First-principles data

With DFT-HSE06, we obtain for N on Si's site with added H near the interface of HfO2 on Si(001) (2.1 Å into the Si from interface 1, the upper (001) face of Si against HfO2) (remark: one site in one model; includes a wider rearrangement of the stack; not checked against measurements) a binding energy (positive if bound) relative to interstitial H 7.9 Å into the Si (Fermi level at mid-gap of Si) of 2.25 eV and a binding energy (positive if bound) relative to interstitial H 7.9 Å into the Si (Fermi level at the CBM of Si) of 1.75 eV.
Calculations on an Li adatom on a free-standing 1H-MoS₂ monolayer with a single top-side S vacancy, biaxially stretched by 6% (adatom arriving from the upper side, at its relaxed position, 80-atom periodic layer) with r²SCAN+rVV10 yield a highest filled level relative to the vacuum (on the atom's side) of -5.44 eV and a lowest empty level relative to the vacuum (on the atom's side) of -4.97 eV.
With DFT-HSE06, we obtain for a defect pair of Nb incorporated on the Hf sublattice and a F interstitial defect in monoclinic hafnium oxide (lowest formation energy configuration for each q) (remark: the supercell may bias an open shell's anisotropy; not checked against measurements) a lowest principal value of the elastic dipole (positive if it expands the crystal) (charge +1, Fermi level at the valence band top) of -8.1 eV, a middle principal value of the elastic dipole (positive if it expands the crystal) (charge +1, Fermi level at the valence band top) of -3.6 eV and a highest principal value of the elastic dipole (positive if it expands the crystal) (charge +1, Fermi level at the valence band top) of 2.9 eV.
Calculations on polar orthorhombic ZrO₂ with Ti substituting for 12.5% of the cations ((111) thin film, in-plane biaxial strain +2%, one Zr₂₈Ti₄O₆₄ quasirandom supercell, homogeneous ferroelectric switching along the Pbcm path in which O²⁻ penetrates the cation planes) with HSE06 on r²SCAN+rVV10 geometries (remark: the polar phase is strongly distorted) yield a theoretical band gap (at the transition state) of 4.51 eV.
With LAK with a full core hole on r²SCAN geometries, we obtain for an O atom (neighbours Ga at 1.77 Å (which has 3 O), Zn at 1.98 Å (4 O), Zn at 2.04 Å (4 O); 3.35 Å from the defect) at an O vacancy (charge +2; the missing O was bonded to 1 Ga and 2 Zn; nearest metals Zn at 1.7 Å, Ga at 2.6 Å, Zn at 3.1 Å, Zn at 3.2 Å and Ga at 3.3 Å) in amorphous gallium zinc oxide with an atomic Ga:Zn ratio of 1:2 (1 eV broadening, energies calibrated against the measured ZnO peak) (remark: not checked against measurements; a learned potential made the glass) a peak cross-section of the O K-edge absorption (1st of 5 peaks) of 0.45 Mb, a peak cross-section of the O K-edge absorption (2nd of 5 peaks) of 0.87 Mb, a peak cross-section of the O K-edge absorption (3rd of 5 peaks) of 0.87 Mb, a peak cross-section of the O K-edge absorption (4th of 5 peaks) of 0.43 Mb and a peak cross-section of the O K-edge absorption (5th of 5 peaks) of 0.39 Mb.
Calculations on gaseous Nb(OMe)3 (name: trimethoxoniobium) with CCSD(T)//ωB97X-D3(BJ) (remark: not checked against measurements; spin-contaminated) yield an adiabatic electron affinity of 0.04 eV and an anion vertical detachment energy of 0.51 eV.
Calculations on the reaction 1/2 [Al(N(CH3)2)3]2(g) + 1/3 [CuCl]3(g) → Cu(s) + Al(N(CH3)2)2Cl(g) + 1/2 HN(CH3)2(g) + 1/2 CH3NCH2(g) with optB88-vdW//rev-vdW-DF2 (remark: this method missed its lab check, putting depositions too far uphill) yield an electronic reaction energy of 0.54 eV, a reaction free energy with each gas at 1 bar (200 °C) of -0.55 eV, a reaction free energy with each gas at 1 bar (300 °C) of -0.76 eV and a reaction free energy with each gas at 1 bar (400 °C) of -0.97 eV.
Calculations on an O atom (neighbours Ga at 1.82 Å (which has 5 O), Zn at 1.90 Å (4 O), Zn at 1.94 Å (4 O)) in amorphous gallium zinc oxide with an atomic Ga:Zn ratio of 2:1 (pristine, quenched model 3, 1 eV broadening, energies calibrated against the measured ZnO peak) with r²SCAN with a full core hole (remark: such values missed their lab check; a learned potential made the glass) yield an onset of the O K-edge absorption (where the cross-section reaches 0.25 Mb) of 532.28 eV, a centroid of the O K-edge absorption (over 528 to 548 eV) of 538.66 eV, a peak energy of the O K-edge absorption (1st of 3 peaks) of 535.3 eV, a peak energy of the O K-edge absorption (2nd of 3 peaks) of 538.5 eV and a peak energy of the O K-edge absorption (3rd of 3 peaks) of 542.2 eV.
Calculations on the reaction O-H* + O-HfCl3* → (O)2HfCl2* + HCl (later ligand exchange; following O-H* + HfCl4 → O-HfCl3* + HCl; the grafted Hf is bonded to one O and two OH of the surface) on hydroxylated α-Al2O3(0001), with 15.3 bridging OH per nm² (1.37 nm² cell) with rev-vdW-DF2//r²SCAN+rVV10 (remark: r2SCAN+rVV10 missed its lab check on barriers; a lower path may exist; the path ends above the lowest product, and the step's own rise may be far lower) yield an overall barrier (largest rise from any state to a later one, desorption included) of 2.01 eV.
Calculations on an O atom (bonded to 1 In, 1 Ga and 1 Zn; 2.62 Å from the defect) at an O vacancy (charge +2; the missing O was bonded to 1 In, 1 Ga and 2 Zn; nearest metals Ga at 1.9 Å, Zn at 2.3 Å, Zn at 2.3 Å, In at 2.8 Å and Zn at 3.4 Å) in amorphous In-Ga-Zn oxide (In:Ga:Zn = 1:3:2) with DFT-r2SCAN (remark: not checked against measurements; a learned potential made the glass; without the cell's charged background, about 0.2 eV higher per unit of positive charge; with the core hole its sign may differ) yield an initial-state O 1s binding-energy shift (relative to its element's mean in the defect-free film) of -0.16 eV and an initial-state O 1s binding-energy shift (relative to the same atom without the defect) of 0.29 eV.
With G0W0@ωB97X-D3(BJ)//ωB97X-D3(BJ), we obtain for gaseous AlMe3(OH2) (name: aquatrimethylaluminium) a binding energy of occupied level 1 (counted from the highest, with levels of like energy grouped) of 9.5 eV.
With LAK on r²SCAN geometries, we obtain for an In atom (neighbours O at 2.11, 2.11, 2.19 and 2.29 Å; nearest metal Zn at 3.28 Å; 2.32 Å from the defect) with the most spin in its sphere at an O vacancy holding one H (charge 0; as H on metal; the missing O was bonded to 3 In; nearest metals In at 2.1 Å, In at 2.2 Å, In at 2.3 Å, Ga at 3.0 Å and Zn at 3.4 Å) in amorphous In-Ga-Zn oxide (In:Ga:Zn = 4:2:3) (remark: not checked against measurements; a learned potential made the glass; it may ionize in a larger cell; the isotropic part lacks core polarization; this form is never the stable one in HSE06) an isotropic ¹¹⁵In hyperfine coupling of 6044 MHz, a principal ¹¹⁵In hyperfine value (smallest in size) of 5984 MHz, a principal ¹¹⁵In hyperfine value (middle in size) of 6005 MHz and a principal ¹¹⁵In hyperfine value (largest in size) of 6145 MHz.
With TASK on r²SCAN+rVV10 geometries, we obtain for a slab of hexagonal wurtzite Al₀.₆₇Sc₀.₃₃N(0001) in contact on both sides with the (0001) surface of short-circuited ruthenium electrodes (8 cation planes thick, ordered alloy with zigzag chains of the rarer cation, hcp Ru strained to fit the film, abrupt single-domain model, with 1/3 N added for each outermost cation at its top interface, at the bottom electrode) (remark: the same calculation in r2SCAN+rVV10 missed its lab check; includes any change in the interface's bonding) a change in the electron barrier on polarization switching (pointing away from the electrode minus toward it) of -0.30 eV.
With r²SCAN molecular dynamics, we obtain for one impact of a neutral 15 eV Ar atom on a-SiO₂ with surface Si–CH₃ groups (4.1 nm⁻²) (incident along the normal, on a line that passes 0.98 Å from H 1.2 Å above the top and 1.54 Å from H 1.4 Å above the top, slab at 0 K, at the moment of the greatest force on the projectile) (remark: one trajectory, not a mean; a learned potential made the glass) a force on the projectile of 7.4 eV/Å, a distance from the projectile to the nearest H atom of 1.98 Å and a depth of the projectile (below the host's highest atom, negative above it) of -1.69 Å.
With DD-PBE0 on HSE06 geometries, we obtain for a defect pair of As incorporated on the Si sublattice and Sc incorporated on the Si sublattice in 4H-silicon carbide [#186] (4H polytype, charge +1, spin 1/2, on the hexagonal site of Si and the quasi-cubic site of Si, about Cs symmetry, nucleus: Sc with 5 C at 2.09 to 2.89 Å, part of the defect, 2.16 Å from the atom with the most spin) a net spin on the atom (in its Voronoi cell) of 0.099 electrons.
With r²SCAN+rVV10 with HSE06 band edges, we obtain for Gd incorporated on the Mo sublattice in alpha-molybdenum ditelluride (at the chemical-potential limit giving the lowest formation energy, Δμ(Gd) = -3.91 eV, Δμ(Mo) = -0.55 eV (elemental references)) (remark: the guest's 4f shell is frozen; not checked against measurements) a formation energy with Fermi level at valence band top (charge 0) of 2.69 eV, a formation energy with Fermi level at valence band top (charge -1) of 3.16 eV, a formation energy with Fermi level at valence band top (charge -2) of 3.94 eV, a formation energy with Fermi level at valence band top (charge -3) of 5.00 eV and a formation energy with Fermi level in mid gap of 2.56 eV.